Simulation summary

| crystal | symmetry | method | remark | K/μ | v_l [km s⁻¹] | shear-wave speed c_s [km s⁻¹] | average elastic wave velocity v_m [km s⁻¹] | Debye characteristic temperature [K] | κ_ph,min [W/(m·K)] |
|---|---|---|---|---|---|---|---|---|---|
| nickel gold silicide Ni2AuSi4 | R-3m, no. 166 | r2SCAN | metallic, and in good metals electrons carry most of the heat | 2.70 | 5.78 | 2.88 | 3.23 | 399 | 1.1 |
| Sn3Se2S | P-3m1, no. 164 | r2SCAN+rVV10 | metallic, and in good metals electrons carry most of the heat | 1.73 | 4.16 | 2.38 | 2.64 | 266 | 0.57 |